formula, symmetry, functional, shear modulus (Hill average) [GPa], Young's modulus (Hill average) [GPa], elastic constant C11 [GPa], elastic constant C12 [GPa], elastic constant C13 [GPa], elastic constant C33 [GPa]
V3Rh2, I4/mmm, PET-MAD-S 1.6 (machine-learned potential), 70.20, 187.5, 271.0, 145.7, 152.6, 267.1